According to r2SCAN, Ni$_2$PdGe (I4/mcm, tetragonal) has a crystal density of 9.87 g/cm3, an E$_{coh}$ of 4.55 eV per atom and an electronic density of states at the Fermi level N(E$_F$) of 0.253 per eV per atom. According to r²SCAN+rVV10, PbSc$_2$S$_4$ (Pnma, orthorhombic) has a crystal density of 4.71 g/cm3, a signed distance to the hull of all other phases (positive above) of -13 meV per atom and an E$_{coh}$ of 5.19 eV per atom. Experimentally, PbSc2S4 (orthorhombic) has a density of 4.711 g/cm³ (X-ray density). According to r²SCAN+rVV10, monoclinic RbAsS₂ (No. 15) has a crystal density of 3.06 g/cm3, a signed distance to the hull of all other phases (positive above) of 38 meV per atom and an E$_{coh}$ of 3.25 eV per atom. At the r²SCAN+D4 level, MoOCl4 (I4) shows a crystal density of 2.96 g/cm3 and a signed distance to the hull of all other phases (positive above) of -40 meV per atom. According to r2SCAN, PbLuInS$_4$ (Pnma, orthorhombic) has a crystal density of 6.44 g/cm3. According to vdW-DF3-opt2, antimonyl bromide (P4/nmm, tetragonal) has a crystal density of 6.04 g/cm3 and a signed distance to the hull of all other phases (positive above) of -23 meV per atom. According to r2SCAN, Li2As (Pnma) has a crystal density of 3.20 g/cm3, a signed distance to the hull of all other phases (positive above) of 17 meV per atom, an E$_{coh}$ of 2.73 eV per atom and an electronic density of states at the Fermi level N(E$_F$) of 0.19 per eV per atom. According to r²SCAN+rVV10, K$_8$Li$_6$Be$_6$SiF$_{30}$ (P3, trigonal) has a crystal density of 2.14 g/cm3 and an E$_{coh}$ of 4.75 eV per atom. According to r²SCAN+rVV10, CaICl3 (Cm) has a crystal density of 2.95 g/cm3, a signed distance to the hull of all other phases (positive above) of 86 meV per atom and an E$_{coh}$ of 3.22 eV per atom. According to r²SCAN+rVV10, HfS2 (Pa-3) has a crystal density of 6.57 g/cm3, a signed distance to the hull of all other phases (positive above) of 260 meV per atom and an E$_{coh}$ of 5.83 eV per atom. Measurements on HfS2 (hexagonal, P-3m1) find a density of 6.03 g/cm³ (theoretical density). According to r2SCAN, TiGa$_2$ (Cmmm, orthorhombic) has a crystal density of 6.72 g/cm3, a signed distance to the hull of all other phases (positive above) of -22 meV per atom, an E$_{coh}$ of 3.93 eV per atom and an electronic density of states at the Fermi level N(E$_F$) of 0.35 per eV per atom. According to r2SCAN, NaTl$_2$BiF$_6$ (Fm$\bar{3}$m, cubic) has a crystal density of 6.99 g/cm3, a signed distance to the hull of all other phases (positive above) of 45 meV per atom and an E$_{coh}$ of 3.65 eV per atom. According to r2SCAN, Ca$_2$SbO$_3$(OH)$_3$ (Pmn2$_1$, orthorhombic) has a crystal density of 3.89 g/cm3, a signed distance to the hull of all other phases (positive above) of -2 meV per atom and an E$_{coh}$ of 4.62 eV per atom. According to r2SCAN, Li$_2$ZnGa (F$\bar{4}$3m, cubic) has a crystal density of 4.35 g/cm3, a signed distance to the hull of all other phases (positive above) of -7 meV per atom, an E$_{coh}$ of 2.20 eV per atom and an electronic density of states at the Fermi level N(E$_F$) of 0.22 per eV per atom. At the r²SCAN+rVV10 level, lead(II) tungstate (I4$_1$/amd, tetragonal) shows a crystal density of 7.38 g/cm3 and an E$_{coh}$ of 5.85 eV per atom. In experiments on PbWO4 (stolzite, I41/a), the density is 8.411 g/cm³ (298 K). At the optB86b-vdW level, PdPtTe3 (R-3m) shows a crystal density of 9.47 g/cm3, a signed distance to the hull of all other phases (positive above) of 8 meV per atom and an electronic density of states at the Fermi level N(E$_F$) of 0.36 per eV per atom. At the r2SCAN level, Cs$_2$PbSe$_3$ (Cmce, orthorhombic) shows a crystal density of 5.15 g/cm3, a signed distance to the hull of all other phases (positive above) of 82 meV per atom and an E$_{coh}$ of 2.88 eV per atom. At the r2SCAN level, MoTeO6 (P-1) shows a crystal density of 5.49 g/cm3, a signed distance to the hull of all other phases (positive above) of 22 meV per atom and an E$_{coh}$ of 4.60 eV per atom. According to r²SCAN+rVV10, Fr$_2$NaSbI$_6$ (I4/m, tetragonal) has a crystal density of 5.04 g/cm3. According to r²SCAN+rVV10, PdPt$_2$S$_6$ (P$\bar{3}$m1, trigonal) has a crystal density of 6.58 g/cm3, a signed distance to the hull of all other phases (positive above) of 37 meV per atom and an E$_{coh}$ of 4.28 eV per atom. According to PBEsol, LaGe$_3$ (R$\bar{3}$m, rhombohedral) has a crystal density of 7.04 g/cm3 and an electronic density of states at the Fermi level N(E$_F$) of 0.44 per eV per atom. According to r²SCAN+rVV10, Mo2O6·H2O (P21) has a crystal density of 4.25 g/cm3, a signed distance to the hull of all other phases (positive above) of 23 meV per atom and an E$_{coh}$ of 5.12 eV per atom. According to r²SCAN+rVV10, BaCdGe (P$\bar{6}$m2, hexagonal) has a crystal density of 5.90 g/cm3, a signed distance to the hull of all other phases (positive above) of 25 meV per atom, an E$_{coh}$ of 3.10 eV per atom and an electronic density of states at the Fermi level N(E$_F$) of 0.27 per eV per atom. According to PBE, Ca$_2$YbGa$_2$H$_2$ (I4/mmm, tetragonal) has a crystal density of 4.78 g/cm3, a signed distance to the hull of all other phases (positive above) of 12 meV per atom, an E$_{coh}$ of 2.69 eV per atom and an electronic density of states at the Fermi level N(E$_F$) of 0.46 per eV per atom. According to r2SCAN, nickel monoxide (Fm$\bar{3}$m, cubic) has a crystal density of 6.88 g/cm3, a signed distance to the hull of all other phases (positive above) of -98 meV per atom and an E$_{coh}$ of 4.91 eV per atom. Measurements on it find a density of 6.72 g/cm³ (fcc) and a cohesive energy of 4.8 eV per atom. At the r2SCAN level, HfZr3 (Pm-3m) shows a crystal density of 8.12 g/cm3, a signed distance to the hull of all other phases (positive above) of 99 meV per atom, an E$_{coh}$ of 5.78 eV per atom and an electronic density of states at the Fermi level N(E$_F$) of 1.41 per eV per atom. At the PBEsol level, Ti3TlC (Pm-3m) shows a crystal density of 8.02 g/cm3 and an electronic density of states at the Fermi level N(E$_F$) of 0.83 per eV per atom. According to r2SCAN, LiSc$_2$In (Fm$\bar{3}$m, cubic) has a crystal density of 4.07 g/cm3, a signed distance to the hull of all other phases (positive above) of 48 meV per atom, an E$_{coh}$ of 3.32 eV per atom and an electronic density of states at the Fermi level N(E$_F$) of 0.80 per eV per atom. According to PBEsol, Na5H(OH)4 (Cc) has a crystal density of 2.10 g/cm3. According to r²SCAN+rVV10, Tl$_{17}$O$_7$Br$_3$ (P6$_3$/mmc, hexagonal) has a crystal density of 9.55 g/cm3, a signed distance to the hull of all other phases (positive above) of 18 meV per atom and an E$_{coh}$ of 3.11 eV per atom. According to r2SCAN, Ca2Pd2Zn (Immm) has a crystal density of 5.61 g/cm3, a signed distance to the hull of all other phases (positive above) of -26 meV per atom, an E$_{coh}$ of 3.47 eV per atom and an electronic density of states at the Fermi level N(E$_F$) of 0.40 per eV per atom. At the r2SCAN level, InRhO$_3$ perovskite shows a crystal density of 8.00 g/cm3, a signed distance to the hull of all other phases (positive above) of 47 meV per atom and an E$_{coh}$ of 4.60 eV per atom.